DFT results

derived from HSE06, and from the study of self-trapping (r2SCAN, with the carrier's self-interaction removed), with any spin-orbit correction run on MgCd₂O₃ (#36) finished: computed band gap, with any spin-orbit shift, less the depth of the self-trapped hole's level = 1.75 eV